r2SCAN+rVV10 run on isolated Cu adatom on W(110) whose top layer contains Ru at a fraction of 1/4 (remark: the added element's arrangement is assumed) finished: nearest-neighbour distance to W at the saddle point for the most facile hop = 2.47 Å, zTS − z_top(clean) for the lowest-barrier hop = 2.02 Å, Bader charge in the transition state (TS) of the easiest hop = -0.18 e, size of the adatom's Hirshfeld spin moment at the activated state of the easiest hop = 0.00 μ_B